Simulation summary

| crystal | symmetry | theory | remark | result |
|---|---|---|---|---|
| W$_3$Ge$_4$ | #139 | r2SCAN | without LO-TO splitting | ω$_{max}$(Γ) 267 cm^-1 |
| Pt$_4$La$_4$SbP$_3$ | #44 | PBEsol | - | mean atomic volume 21.7 Å³/atom |
| Al$_2$AgLiSe$_3$Te | #1 | AM05 | - | mean atomic volume 25.2 Å³/atom |
| MgGe$_2$O$_5$ | #63 | PBEsol | - | lowest zone-center optical phonon frequency (negative if imaginary) 113.7 cm^-1 |
| AlIn3 | P63/mmc | r2SCAN | doubtful: the cell and its end members may not have kept one structure | mixing energy relative to Al and In in the P63/mmc structure 134.7 meV per atom |
| SnZrSe$_2$Te$_2$ | #12 | HSE06 | - | density of electronic states g(E) within roughly 0.2 eV on either side of the Fermi level 0.311 states/eV per atom |
| CuLiBa$_2$ | #123 | LDA | doubtful | average Fermi velocity 3.378 10⁵ m/s |
| Mg$_2$Ba$_3$As$_4$ | #12 | rev-vdW-DF2 | doubtful: the cell isn't fully relaxed | E$_{form}$ -1.02 eV atom⁻¹ |
| PdCo$_2$Fe | #99 | PBEsol | - | B$_0$ 217 GPa |
| ZnCuY$_4$ | #123 | MACE-MPA-0 (machine-learned potential) | - | E$_{form}$ -0.18 eV atom⁻¹ |
| ordered Cd$_{0.4}$Zn$_{0.6}$Te | #119 | PBEsol | without LO-TO splitting | ω$_{max}$(Γ) 190 cm^-1 |
| InLuKCsCl$_6$ | #146 | r2SCAN | - | low-frequency dielectric constant 10.7 |